Simulation summary

[harmonic transition-state theory on optB88-vdW//rev-vdW-DF2] SiH₃SiHSiH₃(ads) → SiH₃SiH(ads) + SiH₃(ads) on hexagonal MoSi₂(101̄1) (Si termination) (remark: the same calculation in rev-vdW-DF2 missed its lab check on barriers; the surface itself rearranges; a lower path, on which other bonds change too, may exist; the barrier may be far too high, as the path may not begin at the reactant's lowest pose): log10 of the backward rate constant in s⁻¹ (300 °C, per site at unit coverages) = 4.1
[harmonic transition-state theory on RPBE//rev-vdW-DF2] reaction MoCp2(NH)* → MoCp2* + NH* on Mo/N-terminated β-Mo2N(001) (remark: the barrier may be far too high, as the path may not begin at the reactant's lowest pose): log10 of the backward rate constant in s⁻¹ (300 °C, per site at unit coverages) = 2.9
[harmonic transition-state theory on r2SCAN+rVV10//rev-vdW-DF2] *Al(C₂H₅)₃Cl + *TaCl₄ → *Al(C₂H₅)₂Cl + *Ta(C₂H₅)Cl₄ on Al-terminated Al₃Ta(110) (remark: the same calculation in rev-vdW-DF2 missed its lab check on barriers; the surface itself rearranges): log10 of the backward rate constant in s⁻¹ (300 °C, per site at unit coverages) = -2.5
[harmonic transition-state theory on optB88-vdW//rev-vdW-DF2] hydrogen abstraction from NH₃* by acac*, yielding NH₂* and Hacac*, on Ru(0001), Hacac: acetylacetone (enol), acac: acetylacetonate (remark: the same calculation in rev-vdW-DF2 missed its lab check on barriers): log10 of the backward rate constant in s⁻¹ (300 °C, per site at unit coverages) = 7.9